Calculated properties

Sr3As2P [P-62m] | LDA | E$_{form}$: -1.13 eV/atom
Ca$_3$Hg$_2$P$_4$ [#12] | MS-PBEl (remark: doubtful: it includes the strain energy of another functional's geometry) | E$_{form}$: -0.70 eV/atom